Calculated properties

fcc Rh(111) with surface roughness modeled by 0.5 monolayer of extra Rh atoms at randomly chosen lattice positions (2 structures sampled and averaged, surface repeat unit of 100 Å²) was studied in PBEsol + Boltzmann transport (remark: the same calculation in r2SCAN missed its lab check), where its diffuseness 1 - p of electron scattering (share of drift momentum lost, 0 if specular) equals 0.886 and its added resistivity times thickness per surface of a thick film equals 4.62 μΩ cm nm.
Within r2SCAN ΔSCF on r2SCAN+rVV10 geometries, a surface Mg atom (bonded to 5 O, and to C of the adsorbate; level with the adsorbate-free surface's top heavy atom) beside intact adsorbed AlMe3 on pristine MgO(100) (surface concentration Γ = 0.71 nm⁻²) (remark: its lab check passed, but had no case like this) is found to have a core-level Mg 2p3/2 binding-energy shift (relative to the substrate's own line) of 0.68 eV, an initial-state part of the Mg 2p3/2 shift (relative to the substrate's own line) of 0.53 eV and a final-state (screening) part of the Mg 2p3/2 shift (relative to the substrate's own line) of 0.15 eV.
A substitutional fluorine impurity at the nitrogen site in hexagonal BN was studied in DFT-HSE06, where its distance from the F atom to its nearest neighbour, B (charge +2) equals 1.63 Å, its displacement of the F atom from the lattice site (charge +2) equals 0.01 Å, its distance from the F atom to its nearest neighbour, B (charge 0) equals 1.34 Å, its displacement of the F atom from the lattice site (charge 0) equals 1.48 Å, its distance from the F atom to its nearest neighbour, B (charge -1) equals 1.33 Å and its displacement of the F atom from the lattice site (charge -1) equals 1.69 Å.
Within DFT-PBEsol, wurtzite AlN with Ca on 8.33% of the cation sites and Si on 8.33% of the cation sites ((0001) film at -2% biaxial strain, one quasi-random Al40Ca4Si4N48 cell) (remark: the same calculation in r2SCAN+rVV10 missed its lab check) is found to have an optical permittivity perpendicular to c of 4.69 and an optical permittivity along c of 4.95.
Within LAK on r2SCAN geometries, an O atom (bonded to 3 In and 1 Ga; 2.68 Å from the defect) at an O vacancy holding one H (charge +1; as H on metal; the missing O was bonded to 2 In, 1 Ga and 1 Zn; nearest metals Zn at 1.8 Å, In at 2.0 Å, In at 2.1 Å, Ga at 2.8 Å and Ga at 3.5 Å) in amorphous 3:1:2 indium-gallium-zinc oxide (remark: such values missed their lab check; a learned potential made the glass) is found to have a quadrupole coupling C_Q of ¹⁷O of 3.43 MHz.
Within DFT-r2SCAN, an H atom (of a hydroxyl; nearest O at 0.967 and 2.33 Å; its O has Ga at 1.91 Å (which has 5 O), In at 2.31 Å (3 O)) at interstitial H (charge -1; as a hydroxyl; nearest metals Ga at 2.4 Å, In at 2.6 Å, Ga at 2.7 Å, Ga at 2.9 Å and Zn at 3.1 Å) in amorphous InGaZnO4 (cooled at 3 K/ps) (remark: such values missed their lab check, which had only other elements; a learned potential made the glass; metals trap two of the electrons, and in HSE06 such forms are almost never as stable as charge +1) is found to have a quadrupole coupling C_Q of ²H of 0.298 MHz and a field-gradient asymmetry η of 0.07.
the gas-phase dissociative electron attachment e⁻ + TaMeCl2 → TaMeCl + Cl⁻ was studied in CCSD(T)//ωB97X-D3(BJ) (remark: not checked against measurements; a ground state's spin is unsure), where its thermochemical threshold energy at 0 K equals 1.57 eV.
TiN in No. 225 (strained along the (111) plane normal, no lateral cell relaxation) was studied in DFT-r2SCAN, where its volume change (at 1.2% tensile strain) equals 1.2 %, its volume change (at 3% tensile strain) equals 3.0 %, its volume change (at 6% tensile strain) equals 6.0 %, its volume change (at 9% tensile strain) equals 9.0 % and its volume change (at 12% tensile strain) equals 12.0 %.